Computed values

GAM run on Co1 Nb2 Ru5 Ta2 (Cm) (remark: doubtful: it includes the strain energy of another functional's geometry) finished: mixing enthalpy with respect to C2/m Nb4Ru5Co and C2/m Ta4Ru5Co = 1.009 meV/atom